Computed values

We ran r²SCAN on Hf2Zr3NbN6 [P-62m] and found that its volume per atom is 11.7 Å³/atom.